Sc3Ir4Ga in #166 was studied in r2SCAN, where its Sc–Ir nearest-neighbor distance equals 2.67 angstrom and its Ir–Ga nearest-neighbor distance equals 2.72 angstrom.

Na4IrO5 in #79 was studied in r2SCAN, where its m_e* equals 0.86 m_e.

CaZn5Al7 in Imm2 was studied in r2SCAN, where its optical absorption per unit volume of a small spherical particle in water between 400 and 700 nm equals 6.0 μm²/μm³ and its optical absorption per unit volume of a small spherical particle in water between 700 and 1350 nm equals 1.5 μm²/μm³.

Within r2SCAN+rVV10 shifted to the HSE06 gap, BaMgBiF in #129 is found to have an index of refraction at 589 nm for light polarized perpendicular to the c-axis of 3.38 and an index of refraction for c-polarized light (589 nm) of 3.08.

Ru2AlP in #63 was studied in r2SCAN, where its reflectance at 450 nm equals 40 %, its reflectance at 550 nm equals 47 %, its reflectance at 633 nm equals 50 % and its reflectance at 650 nm equals 50 %.

Within r2SCAN, Sc2Au8Al in #71 is found to have a CIE L* of 82, a color coordinate a* of -1, a CIELAB b* (+ yellow, − blue) of 5 and a C* (CIELAB color) of 6.

Within r2SCAN+SOC, FrSnP in #186 is found to have a valence-band spin splitting of 81 meV, a spin splitting of the conduction band of 45 meV and a conduction-band spin-splitting coefficient α of 0.95 eV Å.

Within r2SCAN shifted to the HSE06 gap+SOC, LiAgHgI4 in #82 is found to have an index of refraction at 589 nm for light polarized perpendicular to the c-axis of 2.33 and an index of refraction for c-polarized light (589 nm) of 2.35.

NdZnSbO in #129 was studied in r2SCAN, where its bulk modulus equals 70 GPa.

Within r2SCAN, Ca3Pd3Pt in #63 is found to have a hyperbolic bandwidth of 0.00 eV and a mean imaginary dielectric constant ε₂ due to interband transitions at wavelengths of 800 to 2500 nm of 25.

ScPdAs in #186 was studied in r2SCAN, where its average Bader charge of Sc equals 1.64 e, its average Bader charge of Pd equals -0.74 e and its average Bader charge of As equals -0.89 e.

La2Pd4InGa3 in #115 was studied in r2SCAN, where its La 5d partial density of states at the Fermi level per eV per La atom equals 0.93, its La 4f partial density of states at the Fermi level per eV per La atom equals 0.10, its Pd 4d partial density of states at the Fermi level per eV per Pd atom equals 0.24, its In 5s partial density of states at the Fermi level per eV per In atom equals 0.042, its In 5p partial density of states at the Fermi level per eV per In atom equals 0.61 and its Ga 4s partial density of states at the Fermi level per eV per Ga atom equals 0.061.